Q: What does DFT-r2SCAN give for Nb3N4 [C2/m] (no spin)?
A: The energy of formation is -1.17 eV per atom.